HISS run on near-interfacial V_O defect with one N atom added, a-SiO2 on a-InGaZnO4, model #2, d_int = 2.3 Å (in a-InGaZnO4, from interface #1) (remark: one site in one model; a metastable level in HSE06; the glass itself may hold the carrier; the defect moves or rebonds away from this site; a nearby site is lower; a lower state of another sort isn't counted; includes a wider rearrangement of the stack; an unsure charge correction; the same calculation in HSE06 missed its lab check) finished: transition level above valence band of amorphous InGaZnO4 (+5/+4) = 2.90 eV